1. W (space group Im-3m): r²SCAN density of electronic states g(E) within roughly 0.2 eV on either side of the Fermi level 0.428 states/eV per atom, Fermi velocity averaged over the Fermi surface 8.502 10⁵ m/s
2. Sn2Mn3V3 (space group Amm2, #38), (001)-plane biaxial strain: +0.8%: LDA (remark: doubtful) density of electronic states g(E) within roughly 0.2 eV on either side of the Fermi level 0.926 states/eV per atom, spin polarisation of the electronic states near the Fermi level 21.84 %, highest spin magnetic moment among all atomic sites 1.825 μ_B